DFT results

LuIn2Ga in P4/mmm, +1.6% uniaxial strain along [100], other dimensions held; PBEsol; N(E) within ~0.2 eV of EF 0.395 states/eV per atom; average electron speed at the Fermi level 7.566 10⁵ m/s; stress along the uniaxial loading direction (positive for tension) 1.696 GPa
In3TlSb2Bi2 in Cm; PBE+D3(BJ) (remark: doubtful); N(E) within ~0.2 eV of EF 0.063 states/eV per atom
Cu₅ZnP₂BiAs in Amm2, no. 38; PBE; N(E) within ~0.2 eV of EF 0.452 states/eV per atom
WCoSi₄ in P4/mmm, no. 123; PBE; N(E) within ~0.2 eV of EF 0.278 states/eV per atom
SrTiPt₂Ga₂ in Imm2, no. 44, at 1 GPa; PBEsol; N(E) within ~0.2 eV of EF 0.668 states/eV per atom
Pt2Ni2SiGe3 in Pm, +1% uniaxial strain along [001], other dimensions held; PBE; N(E) within ~0.2 eV of EF 0.403 states/eV per atom; total energy per atom referenced to zero strain 0.968 meV/atom; stress along the uniaxial loading direction (positive for tension) 1.828 GPa
Hf₂NbMoN₄ in P3m1, no. 156, -1.6% biaxial strain in the (0001) plane; PBE; N(E) within ~0.2 eV of EF 0.432 states/eV per atom; total energy per atom referenced to zero strain 8.794 meV/atom; mean in-plane stress σ∥ (positive = tensile) -8.411 GPa
Ag₂Cl₃ in R-3c, no. 167; r2SCAN; N(E) within ~0.2 eV of EF 0.976 states/eV per atom
MoRu in R-3m, no. 166; r2SCAN; N(E) within ~0.2 eV of EF 0.962 states/eV per atom; average electron speed at the Fermi level 5.726 10⁵ m/s
CaAl₂PbO₆ in P4/mmm, no. 123, at 1.5 GPa; r2SCAN; N(E) within ~0.2 eV of EF 0.528 states/eV per atom
Ba3PbO in Pm-3m, on the lattice of Sr3PbO; revTPSS; N(E) within ~0.2 eV of EF 0.210 states/eV per atom
TlGaBi₂ in P4/mmm, no. 123; LDA; N(E) within ~0.2 eV of EF 0.450 states/eV per atom
V₃Cr₃Ga₂ in Pmm2, no. 25, +2.25% shear strain between [001] and [010]; PBE; N(E) within ~0.2 eV of EF 1.027 states/eV per atom; total energy per atom referenced to zero strain 1.353 meV/atom; shear stress σs 1.535 GPa
NiCu5 in P4/mmm; PBE; N(E) within ~0.2 eV of EF 0.477 states/eV per atom
CdCo₃O₄ in Pm, no. 6; PBEsol (remark: not the ground state); N(E) within ~0.2 eV of EF 0.751 states/eV per atom; DOS spin polarization near EF -69.27 %; largest local spin magnetic moment μ_spin 2.508 μB
Pd3AgCu2Sn2 in Pm, +0.8% biaxial strain in the (001) plane; PBE; N(E) within ~0.2 eV of EF 0.389 states/eV per atom; total energy per atom referenced to zero strain 0.854 meV/atom; mean in-plane stress σ∥ (positive = tensile) 1.081 GPa
LaRu₃Si₂ in P6/mmm, no. 191; revTPSS; N(E) within ~0.2 eV of EF 0.897 states/eV per atom
ZrNbN₂ in P4/mmm, no. 123; LDA; N(E) within ~0.2 eV of EF 0.442 states/eV per atom
Li₂Ag₄ZnPb in R-3m, no. 166, -3.6% biaxial strain in the (0001) plane, other dimensions held; rSCAN; N(E) within ~0.2 eV of EF 0.261 states/eV per atom
Cu in Fm-3m, no. 225; r2SCAN; N(E) within ~0.2 eV of EF 0.285 states/eV per atom; average electron speed at the Fermi level 11.49 10⁵ m/s
RuAl₂Co in Fm-3m, no. 225, at 20 GPa; AM05; N(E) within ~0.2 eV of EF 0.473 states/eV per atom; average electron speed at the Fermi level 4.974 10⁵ m/s
ordered Si₂.₅Ge₀.₅C₂ in P3m1, no. 156, at 12 GPa; r2SCAN; N(E) within ~0.2 eV of EF 0.165 states/eV per atom
Ga in Cmce, +3.6% biaxial strain in the (100) plane, other dimensions held; PBE; N(E) within ~0.2 eV of EF 0.248 states/eV per atom; total energy per atom referenced to zero strain 16.26 meV/atom; mean in-plane stress σ∥ (positive = tensile) 3.177 GPa
TiCuAs in P6₃/mmc, no. 194; PBE; N(E) within ~0.2 eV of EF 0.481 states/eV per atom